According to r2SCAN, Li$_2$Hg$_2$O$_4$ [P-1] has a formation enthalpy of -0.9 eV/atom.